Formula  Space group  System  Theory  Remark  Result
triclinic Ti3Te  P1, #1  substitutional chlorine impurity at the tellurium site, 1 in 8  r²SCAN  -  density of electronic states g(E) within roughly 0.4 eV on either side of the Fermi level 0.796 states/eV per atom
monoclinic Ba6Au3Cu9Zn2As10  C2, #5  close pair  HSE  -  density of electronic states g(E) within roughly 0.4 eV on either side of the Fermi level 0.232 states/eV per atom
tetragonal V2Mn4GeSi  P4/mmm, #123  -  GAM  doubtful  density of electronic states g(E) within roughly 0.4 eV on either side of the Fermi level 0.610 states/eV per atom; spin polarization near the Fermi level -70.68 %; maximum spin magnetic moment on a single atom 0.854 μ_B
CrPt2Al  P4/mmm  neutral Al-on-Cr antisite, 32-atom cell  DFT-LDA  -  density of electronic states g(E) within roughly 0.4 eV on either side of the Fermi level 0.602 states/eV per atom; spin polarization near the Fermi level 40.17 %; M_tot per cell 25.28 μ_B; maximum spin magnetic moment on a single atom 3.108 μ_B